First-principles data

DFT-r2SCAN run on tetragonal Ru₂ZrGa (space group P4/mmm) finished: Ru-4d N(EF) per eV per Ru atom = 0.51, Zr-4d N(EF) per eV per Zr atom = 0.36, Ga-4s N(EF) per eV per Ga atom = 0.015, Ga-4p N(EF) per eV per Ga atom = 0.22